Calculated properties

Within DFT (PBEsol), Ga diffusion along the (10-11)[1-210] symmetric tilt grain boundary in hcp Ru (remark: the same calculation in r2SCAN missed its lab check) is found to have an activation enthalpy of diffusion in the [1-210] direction, including any defect formation enthalpy of 4.02 eV, an activation enthalpy of diffusion in the [10-1-2] direction, including any defect formation enthalpy of 4.72 eV, an activation energy difference relative to bulk diffusion, along the easiest direction of -0.91 eV and an activation enthalpy of s·δ·Dgb relative to volume diffusion, lowest-energy direction of -1.51 eV.